transition-state theory on optB88-vdW//r²SCAN+rVV10 predicts that the reaction OMe* + BuSH → SBu* + MeOH (BuSH = butanethiol) on (101)-oriented α-cristobalite SiO2 capped with 4.9 OCH3 per nm² of surface (1.63 nm² surface unit cell, gas-phase pressure of 10 Pa) (remark: r2SCAN+rVV10 missed its lab check on sticking probabilities) has a base-10 logarithm of the per-site net rate in s⁻¹ at 150 °C, assuming no competing reactions of -18.8, a base-10 logarithm of the per-site net rate in s⁻¹ at 250 °C, assuming no competing reactions of -15.5, a base-10 logarithm of the per-site net rate in s⁻¹ at 350 °C, assuming no competing reactions of -13.3 and a base-10 logarithm of the per-site net rate in s⁻¹ at 450 °C, assuming no competing reactions of -11.7.